Relaxed structures from a DFT study of one Zn atom on free-standing monolayer 1T-PtSe2 with one Pt vacancy

They can include metastable forms and reference structures, such as a clean host or a free molecule. Learned potentials proposed many of the starting structures, and made any amorphous part.

A slab (Pt15Se32Zn), relaxed in r2SCAN+rVV10:
48
Lattice="14.737 0 0 -7.3685 12.7626 0 0 0 17" pbc="T T F"
Se 1.908 1.054 6.408
Se 5.593 1.07 6.432
Se 9.152 1.069 6.432
Se 12.836 1.053 6.409
Se 7.372 4.133 6.439
Se 0.004 4.224 6.452
Se 3.686 4.217 6.488
Se 11.058 4.217 6.488
Se -1.849 7.414 6.469
Se 1.856 7.414 6.469
Se -3.785 10.574 6.525
Se 0.003 10.599 6.475
Se 3.792 10.574 6.526
Se 5.556 7.498 6.567
Se 9.188 7.498 6.568
Se 7.372 12.626 7.72
Pt 1.84 3.144 7.791
Pt 12.904 3.144 7.791
Pt 5.532 3.153 7.81
Pt 9.212 3.153 7.809
Pt 3.688 6.347 7.816
Pt 7.372 6.323 7.81
Pt 11.056 6.348 7.816
Pt 0.004 6.352 7.784
Pt -1.867 9.54 7.794
Pt 1.874 9.54 7.794
Pt -3.67 12.736 7.773
Pt 0.004 12.725 7.803
Pt 3.678 12.736 7.774
Pt 5.546 9.524 7.981
Pt 9.198 9.524 7.981
Se 0.004 2.043 9.079
Se 3.693 2.087 9.119
Se 7.372 2.087 9.133
Se 11.052 2.087 9.119
Se -1.821 5.265 9.115
Se 1.828 5.265 9.115
Se 5.533 5.27 9.133
Se 9.211 5.27 9.133
Se 0.004 8.47 9.12
Se -1.861 11.675 9.104
Se 1.868 11.675 9.104
Se -3.587 8.428 9.195
Se 3.594 8.428 9.195
Se 7.372 8.452 9.275
Se -5.424 11.615 9.317
Se 5.433 11.615 9.317
Zn 7.373 10.627 10.592

A slab (Pt15Se32Zn), relaxed in r2SCAN+rVV10:
48
Lattice="14.737 0 0 -7.3685 12.7626 0 0 0 17" pbc="T T F"
Se 5.452 1.025 7.033
Se 9.201 1.024 7.034
Se 1.858 1.169 6.993
Se 12.8 1.169 7.002
Se 3.649 4.214 7.042
Se 7.325 4.179 7.049
Se 11.001 4.213 7.042
Se -1.89 7.415 7.036
Se 1.804 7.414 7.039
Se 5.524 7.373 7.035
Se 9.124 7.374 7.032
Se -3.808 10.584 7.023
Se -0.043 10.604 7.018
Se 3.724 10.583 7.027
Se -0.044 4.277 7.091
Zn 7.321 10.736 7.308
Se -0.037 0.113 8.288
Pt -1.913 9.554 8.339
Pt 1.826 9.554 8.34
Pt 5.474 3.134 8.378
Pt 9.177 3.134 8.379
Pt 1.803 3.238 8.427
Pt 12.848 3.241 8.431
Pt 3.636 6.35 8.379
Pt 7.325 6.289 8.391
Pt 11.012 6.35 8.375
Pt -0.044 6.395 8.4
Pt 5.503 9.435 8.398
Pt 9.15 9.437 8.396
Pt -3.762 12.726 8.353
Pt -0.042 12.723 8.351
Pt 3.678 12.727 8.356
Se 3.627 2.082 9.709
Se 7.325 2.068 9.697
Se 11.024 2.083 9.711
Se -1.873 5.332 9.74
Se 1.78 5.325 9.742
Se 5.466 5.255 9.711
Se 9.185 5.255 9.709
Se 7.327 8.394 9.728
Se -3.667 8.459 9.717
Se -0.044 8.537 9.691
Se 3.575 8.457 9.722
Se -1.926 11.677 9.659
Se 1.841 11.677 9.659
Se -5.471 11.528 9.767
Se 5.391 11.531 9.767
Se -0.043 2.623 10.007

A slab (Pt15Se32Zn), relaxed in r2SCAN+rVV10:
48
Lattice="14.737 0 0 -7.3685 12.7626 0 0 0 17" pbc="T T F"
Se 2.011 1.134 6.956
Se 12.722 1.134 6.956
Se 5.499 1.025 7.128
Se 9.234 1.025 7.128
Se -0.002 4.223 7.125
Se 3.688 4.208 7.128
Se 11.045 4.208 7.128
Se -1.849 7.414 7.146
Se 1.845 7.414 7.146
Se -0.002 10.591 7.133
Se 7.367 12.52 7.092
Se 7.366 4.219 7.157
Se 5.554 7.466 7.214
Se 9.178 7.466 7.214
Se -3.77 10.577 7.178
Se 3.766 10.577 7.178
Pt 1.828 3.143 8.455
Pt 5.52 3.149 8.473
Pt 9.212 3.149 8.473
Pt 12.905 3.143 8.455
Pt -0.002 6.346 8.463
Pt 3.677 6.34 8.478
Pt 7.366 6.345 8.518
Pt 11.056 6.34 8.478
Pt -1.872 9.536 8.466
Pt 1.868 9.536 8.466
Pt -3.715 12.723 8.475
Pt -0.002 12.716 8.456
Pt 3.711 12.723 8.475
Pt 5.529 9.504 8.6
Pt 9.204 9.504 8.6
Zn 7.367 12.651 9.592
Se 3.667 2.091 9.797
Se 7.366 2.081 9.788
Se 11.066 2.091 9.797
Se -1.832 5.247 9.776
Se 1.828 5.247 9.776
Se 5.512 5.267 9.811
Se 9.221 5.267 9.811
Se -0.002 8.471 9.799
Se -1.872 11.682 9.763
Se 1.868 11.682 9.763
Se -3.576 8.4 9.868
Se 3.572 8.4 9.868
Se 7.367 8.47 9.863
Se -0.002 2.297 9.954
Se -5.293 11.523 10.044
Se 5.29 11.523 10.044

A slab (Pt15Se32Zn), relaxed in r2SCAN+rVV10:
48
Lattice="14.737 0 0 -7.3685 12.7626 0 0 0 17" pbc="T T F"
Se 5.51 1.018 7.135
Se 9.223 1.018 7.135
Se 1.927 1.124 7.068
Se 12.806 1.124 7.068
Se 3.68 4.201 7.146
Se 7.366 4.194 7.143
Se 11.053 4.201 7.146
Se 5.514 7.382 7.144
Se 9.219 7.382 7.144
Se -3.691 10.575 7.123
Se -0.002 10.593 7.13
Se 3.687 10.575 7.123
Se -0.002 4.233 7.166
Se -1.841 7.396 7.157
Se 1.837 7.396 7.157
Zn 7.366 10.528 7.295
Se 7.367 12.726 8.347
Pt -3.695 12.716 8.446
Pt 3.691 12.716 8.446
Pt 5.522 3.138 8.472
Pt 9.21 3.138 8.472
Pt 1.837 3.172 8.498
Pt 12.895 3.172 8.498
Pt -0.002 6.35 8.498
Pt 3.672 6.327 8.488
Pt 7.366 6.321 8.466
Pt 11.061 6.327 8.488
Pt -1.845 9.526 8.469
Pt 1.841 9.526 8.469
Pt 5.483 9.476 8.455
Pt 9.25 9.476 8.455
Pt -0.002 12.716 8.461
Se 3.68 2.073 9.803
Se 7.366 2.073 9.794
Se 11.053 2.072 9.802
Se -1.834 5.274 9.828
Se 1.83 5.274 9.828
Se 5.524 5.265 9.8
Se 9.209 5.265 9.8
Se -0.002 8.48 9.812
Se 7.366 8.464 9.755
Se -5.449 11.555 9.813
Se 5.445 11.555 9.813
Se -1.873 11.66 9.776
Se 1.868 11.66 9.776
Se -0.002 2.308 9.932
Se -3.561 8.402 9.887
Se 3.556 8.402 9.888

A slab (Pt15Se32Zn), relaxed in r2SCAN+rVV10:
48
Lattice="14.737 0 0 -7.3685 12.7626 0 0 0 17" pbc="T T F"
Se 2.063 1.093 6.922
Se 12.668 1.094 6.921
Se -0.002 4.219 7.035
Se 3.694 4.21 7.025
Se 7.366 4.229 7.042
Se 11.039 4.21 7.025
Se -1.844 7.418 7.029
Se 1.84 7.418 7.028
Se 5.514 1.021 7.056
Se 9.218 1.021 7.056
Se 5.557 7.483 7.083
Se 9.175 7.483 7.083
Se -3.73 10.59 7.094
Se -0.002 10.598 7.052
Se 3.726 10.59 7.093
Zn -0.003 0.332 7.71
Pt 3.687 6.348 8.346
Pt 11.046 6.348 8.346
Pt 1.858 3.178 8.375
Pt 5.528 3.158 8.37
Pt 9.205 3.159 8.37
Pt 12.875 3.179 8.375
Pt -0.002 6.354 8.357
Pt 7.366 6.364 8.392
Pt -1.855 9.527 8.378
Pt 1.851 9.527 8.378
Pt -3.655 12.714 8.425
Pt -0.002 12.726 8.373
Pt 3.651 12.714 8.424
Pt 5.505 9.51 8.492
Pt 9.228 9.51 8.492
Se 3.693 2.109 9.717
Se 7.366 2.097 9.699
Se 11.04 2.109 9.717
Se -1.853 5.3 9.675
Se 1.849 5.3 9.675
Se 5.52 5.286 9.692
Se 9.213 5.286 9.692
Se -0.002 8.453 9.71
Se 7.366 8.488 9.738
Se -1.821 11.646 9.723
Se 1.818 11.646 9.723
Se -3.559 8.379 9.767
Se 3.556 8.379 9.767
Se -0.002 2.538 9.951
Se -5.118 11.429 10.003
Se 5.114 11.429 10.003
Se 7.366 12.658 10.079
